crystal	symmetry	theory	shear modulus [GPa]	tensile modulus [GPa]
Ca2CoSn5	I-42d	DFT-r2SCAN	13	37
Li5AsO	Ama2	r2SCAN+rVV10	35	83
WBeB	Pnma	DFT-r2SCAN	187.5	458
NiMo3Te4	P-1	r2SCAN+rVV10	31	79
perovskite neodymium chromite	-	r2SCAN+U	100	255
K2VO(SeO4)2	Cc	DFT-r2SCAN	28	70
Ti15VO24	P1	r2SCAN+U	74	198
CuMgO2	C2/m	r2SCAN+U	84	213
Tm3ScS6	F222	DFT-r2SCAN	38	93
Cs2Au3	Immm	DFT-r2SCAN	15	40
TlPbI3	Cmcm	r2SCAN+rVV10	7	19
antimony arsenide	Pmna	r2SCAN+rVV10	14	35
Zn3CoO4	P3m1	r2SCAN+U	40	110
ZnFe3N4	P-43m	DFT-r2SCAN	52	142
InGaTe2	I4/mcm	DFT (LDA)	20	50
MgMn2F6	P42/mnm	r2SCAN+U	36	95
Sr4As2Te	I-42d	r2SCAN+rVV10	25	62
MnFeO3	P-1	r2SCAN+U	85	222
InOsO4	P21/c	DFT-r2SCAN	85	225
AgFe2CrOF8	Pnma	r2SCAN+U	40	98
BiFe2AsO6	Cmc21	r2SCAN+U	37	93
GeSb4Te4	P-3m1	r2SCAN+D4	23	57
ZrVO3	R-3	r2SCAN+U	66	175
RuIr3	P63/mmc	DFT-r2SCAN	150	397